Computed values

When B2 CoAl in Pm-3m (+2.25% biaxial strain in the (111) plane, other dimensions held) is calculated with DFT (LDA), the calculated VBM–CBM gap is 0.00 eV. Experiment gives unstrained CoAl (Pm-3m) a band gap of 0 eV (metallic, no gap).
We ran DFT-PBEsol on CuAu-ordered In₀.₅Ga₀.₅P in P-4m2 (+1.5% biaxial strain in the (001) plane) and found that its calculated VBM–CBM gap is 0.84 eV. Experiment gives unstrained In0.5Ga0.5P (phase not stated) a band gap of 1.86 eV (lattice-matched to GaAs; varies with ordering).